Calculated properties

When Zr7Bi2 in P-62m is calculated with DFT (r2SCAN), the width of the photon-energy range with hyperbolic dispersion is 0.00 eV and the mean ε2 over 800–2500 nm (interband only, no Drude term) is 45.
We ran r2SCAN+SOC on the radium selenide RaSe3 in P-421m and found that its spin-splitting energy ΔE (VB) is 0.00 meV and its conduction-band spin splitting is 1 meV.
When the radium ytterbium fluoride RaYbF5 in C2/c is calculated with r2SCAN shifted to the HSE06 gap, the E_onset (direct absorption, α = 1/μm) is 6.49 eV, the calculated optical absorption onset relative to E_g is 0.03 eV, the E_onset (direct absorption, α = 10/μm) is 8.07 eV, the direct-transition absorption coefficient α(589 nm) is 0.00 per μm and the η_max of an ideal 0.5 μm thick solar cell (direct transitions only) is 0.0 %.
When RhPd3Pt4 intermetallic in I4/mmm is calculated with DFT (r2SCAN), the absolute local spin moment on Rh including SOC is 0.39 Bohr magnetons, the absolute local spin moment on Pd including SOC is 0.16 Bohr magnetons, the absolute local spin moment on Pt including SOC is 0.12 Bohr magnetons and the total spin moment (SOC included) is 1.31 μB per formula unit.
We ran r2SCAN+rVV10 on the lithium silver iodide Li2AgI3 in Cc and found that its electron DOS effective mass is 0.34 m_e, its effective DOS N_c (T = 300 K) is 4.9e+18 cm^-3, its splitting between the lowest and second-lowest conduction bands is 0.97 eV, its valence-band hole effective mass is 1.6 m_e, its valence-band density-of-states effective mass is 2.9 m_e and its valence band effective density of states N_v at 300 K is 1.3e+20 cm^-3.
We ran DFT (r2SCAN) on BaLaAuTeSe2 in Cmcm and found that its r2SCAN band gap before spin-orbit correction is 1.45 eV.
When the platinum germanide Pt2Ge3 in R-3c is calculated with DFT (r2SCAN), the average QTAIM atomic volume of Pt is 21.7 Å^3 and the average QTAIM atomic volume of Ge is 16.9 Å^3.
When C14H19BrO4 in P21 is calculated with r2SCAN+rVV10, the calculated VBM–CBM gap is 3.9 eV.